When a freestanding 0.69 nm (111) film of Al (Fm$\bar{3}$m, cubic) (3-atomic-layer slab, ordered O adsorption on the top side at a coverage of 7.3 × 10¹⁴ atoms/cm², conduction along [1$\bar{2}$1] at 300 K) is calculated with RPBE on rescaled r2SCAN geometries (remark: not checked against measurements), the ratio to the clean film's ballistic conductance (along the same crystal direction) is 0.541.

We ran PBEsol on rescaled r2SCAN geometries on a freestanding 1.3 nm (0001) film of TaN (P$\bar{6}$m2, hexagonal) (thickness 9 atomic layers, two Ta-terminated surfaces, plus an ordered top-side Cl adlayer, areal density 6.7 at./nm², T = 300 K, I ∥ [1$\bar{1}$00]) (remark: not checked against measurements; a slightly lower magnetic state may exist; the adsorbed atoms are so close that they probably repel and overlap; for the clean film: functionals differ widely on its moments) and found that its ratio to the clean film's ballistic conductance (along the same crystal direction) is 0.558.

When a freestanding 1.19 nm (0001) film of Co (P6$_3$/mmc, hexagonal) (6-atomic-layer slab, ordered Cl adsorption on the top side at a coverage of 9.6 × 10¹⁴ atoms/cm², conduction along [1$\bar{1}$00] at 300 K) is calculated with GGA-PBEsol (remark: not checked against measurements; the adsorbed atoms are so close that they probably repel and overlap; for the clean film: a lower magnetic state may have been missed), the ratio to the clean film's ballistic conductance (along the same crystal direction) is 0.917.

We ran r²SCAN on a free-standing 0.87 nm thick (111) film of TiSi2 (Fddd) (with a the shortest axis and c the longest, 14 atomic layers, both faces Si-terminated and cut 0.28 Å above the next Si layer, with 4.4 H atoms/nm² adsorbed in an ordered layer on the top face, 300 K, current along [1-10]) (remark: not checked against measurements; for the clean film: partly reconstructed from the ideal cut) and found that its ratio to the clean film's ballistic conductance (along the same crystal direction) is 0.725.

We ran r²SCAN on a freestanding 0.71 nm (111) film of ScAl$_3$ (Pm$\bar{3}$m, cubic) (3-atomic-layer slab, ordered N adsorption on the top side at a coverage of 3.5 × 10¹⁴ atoms/cm², conduction along [10$\bar{1}$] at 300 K) (remark: not checked against measurements; for the clean film: very sensitive to the Fermi level) and found that its ratio to the clean film's ballistic conductance (along the same crystal direction) is 1.52.

When a freestanding 0.57 nm (001) film of TaP (I4$_1$md, tetragonal) (asymmetric slab of 4 atomic layers, ordered N adlayer (9 atoms/nm²) on the Ta-terminated top surface, 300 K, transport along the higher-conductivity in-plane <100> direction) is calculated with r²SCAN (remark: not checked against measurements; for the clean film: magnetic here, unlike the bulk, perhaps spuriously; for the clean film: functionals differ widely on its moments), the ratio to the clean film's ballistic conductance (along the same crystal direction) is 2.24.

When a free-standing 0.57 nm thick (110) film of CuAl2 (I4/mcm) (5 atomic layers, both faces Al-terminated and cut 1.35 Å above the next Al layer, with 4.9 H atoms/nm² adsorbed in an ordered layer on the top face, 300 K, current along [1-1-1]) is calculated with RPBE on rescaled r2SCAN geometries (remark: not checked against measurements), the ratio to the clean film's ballistic conductance (along the same crystal direction) is 0.889.

When a freestanding 1.17 nm (001) film of TaAs (I4$_1$md, tetragonal) (thickness: 8 atomic layers, termination: asymmetric (Ta on top), top-side adsorbate: ordered H at 8.4 atoms/nm², temperature: 300 K, transport axis: in-plane <100> with the lower conductance) is calculated with RPBE on rescaled r2SCAN geometries (remark: not checked against measurements; for the clean film: a lower magnetic state may have been missed), the ratio to the clean film's ballistic conductance (along the same crystal direction) is 1.07.